DFT results

- 4H-SiC (space group P6₃mc) in which Ga replaces 2.78% of the C atoms (1.3×10²¹ cm⁻³), periodic array of neutral dopants, site beside 4 Si (hexagonal), at the undoped r2SCAN lattice, site symmetry 3m: r2SCAN (remark: not checked against measurements; another form is close in energy, and other methods may prefer it) mean nearest-neighbour distance of gallium 2.159 Å, shortest distance from Ga to an atom in its first coordination shell 2.148 Å, longest bond length around Ga 2.162 Å, Ga displacement from the substitutional site 0.04 Å, total spin moment per impurity 0.76 μ_B, average distance from the original host atom to its nearest neighbors before substitution 1.886 Å
- hexagonal SiC (4H, P6₃mc) containing 7.6×10²⁰ Ga atoms/cm³ in place of 1.56% of the C atoms, periodic array of neutral dopants, site beside 4 Si (hexagonal), at the undoped r2SCAN lattice, site symmetry 3m: r2SCAN (remark: not checked against measurements; another form is close in energy, and other methods may prefer it) mean nearest-neighbour distance of gallium 2.167 Å, shortest distance from Ga to an atom in its first coordination shell 2.156 Å, longest bond length around Ga 2.171 Å, Ga displacement from the substitutional site 0.03 Å, total spin moment per impurity 1 μ_B, average distance from the original host atom to its nearest neighbors before substitution 1.886 Å
- ZnO (space group P63mc) doped with 1.2×10²¹ cm⁻³ Ga (2.78% of the Zn sublattice), ordered doping, neutral 3m-symmetry centers, lattice parameters constrained to those of the undoped r2SCAN crystal: r2SCAN (remark: not checked against measurements) mean nearest-neighbour distance of gallium 1.877 Å, shortest distance from Ga to an atom in its first coordination shell 1.876 Å, longest bond length around Ga 1.879 Å, Ga displacement from the substitutional site 0.00 Å, average distance from the original host atom to its nearest neighbors before substitution 1.973 Å